First-principles data

At the vdW-DF3-opt2 level, a (10-10)-oriented PbAl2ZrO6 surface (P-3m1) (11.9 Å slab) shows an ionisation energy of 5.2 eV.
At the r2SCAN level, a (100)-oriented ScSbTe surface (I4/mmm) (4.1 Å slab) shows a CBM depth below vacuum of 4.2 eV.